reaction Cu(hfac)2* → Cu(CF3C(O)CC(CF3)O)(hfac)* + H* on Al-terminated θ-CuAl2(001) precovered with 1.1 hfac per nm², 1.83 nm² cell, hfac: hexafluoroacetylacetonate; RPBE//rev-vdW-DF2 (remark: the surface itself rearranges; the layer rearranges into a higher form than its reference, and a lower one may exist); energy barrier for the surface reaction from the adsorbed initial state: 2.43 eV; apparent activation energy relative to the gas-phase reactant: 0.75 eV; change in transition-state energy from the clean surface, with both energies relative to the gas: 1.69 eV
the reaction SiHOC(CH3)(CHC(CH3)(O))* → SiOC(CH3)(CHC(CH3)(O))* + H* on Ru(10-15); RPBE//rev-vdW-DF2 (remark: a bond is so stretched that an adsorbate may be little more than its pieces); energy barrier for the surface reaction from the adsorbed initial state: 0.26 eV
reaction HCl* → Cl* + H* on Si-terminated tetragonal MoSi2(112) precovered with 8.1 Cl per nm², surface cell area 1.24 nm²; RPBE//rev-vdW-DF2 (remark: the surface itself rearranges; the layer rearranges into a lower form than its reference; the layer has a lower arrangement that the search missed; counts from the reactant's rearranged layer; the top may be too high, as its layer is in a higher form than the reactant's; may include a further rebuilding of the surface); energy barrier for the surface reaction from the adsorbed initial state: 1.59 eV
dissociation of adsorbed CH3CC into CH2CC* and H* on Si-terminated NbSi2(10-12); r2SCAN+rVV10//rev-vdW-DF2 (remark: the same calculation in rev-vdW-DF2 missed its lab check); energy barrier for the surface reaction from the adsorbed initial state: 1.22 eV
Si3H8* -> SiH3SiH2SiH2* + H* on PtSi(011) with Si termination, in the b < a < c setting; RPBE//rev-vdW-DF2 (remark: the reactant is unbound in this method, so this means little); energy barrier for the surface reaction from the adsorbed initial state: 0.42 eV
dissociation of adsorbed CH3C(CH2)NH2 into CH3C(CH)NH2* and H* on Si-terminated CoSi2(111); optB88-vdW//rev-vdW-DF2 (remark: the same calculation in rev-vdW-DF2 missed its lab check); energy barrier for the surface reaction from the adsorbed initial state: 0.75 eV; apparent activation energy relative to the gas-phase reactant: -0.41 eV
reaction Ni(cyclo[C(CHCH3)CHCHCHCH])* → Ni* + cyclo[C(CHCH3)CHCHCHCH]* on Ni/Si-terminated NiSi(111); optB88-vdW//rev-vdW-DF2 (remark: the same calculation in rev-vdW-DF2 missed its lab check; the saddle has no imaginary mode on a rigid slab; the surface itself rearranges; the saddle is mainly another motion than the bond's breaking); energy barrier for the surface reaction from the adsorbed initial state: 0.99 eV
the reaction TaNF* → TaF* + N* on N-terminated ε-TaN(10-11); optB88-vdW//rev-vdW-DF2 (remark: the same calculation in rev-vdW-DF2 missed its lab check; the saddle has no imaginary mode on a rigid slab); energy barrier for the surface reaction from the adsorbed initial state: 1.31 eV
reaction NiCp(NO)* → Ni(Cp)* + NO* on Al/Ni-terminated NiAl(110); optB88-vdW//rev-vdW-DF2 (remark: the same calculation in rev-vdW-DF2 missed its lab check); energy barrier for the surface reaction from the adsorbed initial state: 0.61 eV; apparent activation energy relative to the gas-phase reactant: -1.62 eV
the reaction Cu(dmap)2* → Cu(CH3N(CH3)CH2C(CH3)O)(dmap)* + H* on Cu(111), dmap: 1-dimethylamino-2-propoxide; optB88-vdW//rev-vdW-DF2 (remark: the same calculation in rev-vdW-DF2 missed its lab check); energy barrier for the surface reaction from the adsorbed initial state: 0.86 eV; apparent activation energy relative to the gas-phase reactant: -1.65 eV
formation of adsorbed 1,3-cyclohexadiene and H* from cyclo[CH2CH2CH2CHCHCH]* on Rh(211), chd: 1,3-cyclohexadiene; optB88-vdW//rev-vdW-DF2 (remark: the same calculation in rev-vdW-DF2 missed its lab check); energy barrier for the surface reaction from the adsorbed initial state: 0.40 eV
surface reaction WOCl3_ads → WOCl2_ads + Cl_ads on single-crystal W(110); r2SCAN+rVV10//rev-vdW-DF2 (remark: the same calculation in rev-vdW-DF2 missed its lab check; further bonds break past the saddle); energy barrier for the surface reaction from the adsorbed initial state: 0.18 eV